* lithium azide (LiN3) (P6/mmm): r2SCAN energy of formation -0.17 eV per atom [experimental value: LiN3 (C2/m): formation enthalpy = 11 kJ/mol]
* Au2Ba3I2Sb4 (I4/mmm): the learned potential PET-MAD, at its own relaxed structure and not DFT's volume in a learned potential, at its own relaxed structure 32.90 Å³ per atom, formation energy in a learned potential, at its own relaxed structures -1.115 eV per atom, energy above rivals in a learned potential, at its own relaxed structures 51 meV per atom